Simulation summary

PBEsol predicts that tetragonal B₂Fe₅Ge (I4/mcm) has a mean spin polarisation of a current that phonons alone scatter of 50 %, a largest spin polarisation along any direction of a current that phonons alone scatter of 53 %, a size of the mean spin polarisation of a current that phonons alone scatter of 50 % and a phonon-limited resistivity at 300 K along the best direction of 53.21 μΩ cm.